DFT results

Calculations on WNi2Au (P4/mmm) with r2SCAN meta-GGA yield a bulk resistivity at room temperature of 9.3 micro-ohm cm. With DFT (PBEsol), we obtain for AgNi2InSb (P3m1) (on the lattice of CoNi2InSb) a bulk resistivity at room temperature of 7.6 micro-ohm cm. With DFT (PBEsol), we obtain for CaF2-type nickel disilicide (+3.6% biaxial strain in the (111) plane) a bulk resistivity at room temperature of 12.3 micro-ohm cm. Measurements on unstrained NiSi2 (Fm-3m) find a resistivity of 50 μΩ cm. Calculations on CoGa2 (P4/mmm) (+1% biaxial strain in the (110) plane) with r2SCAN meta-GGA yield a bulk resistivity at room temperature of 9.8 micro-ohm cm.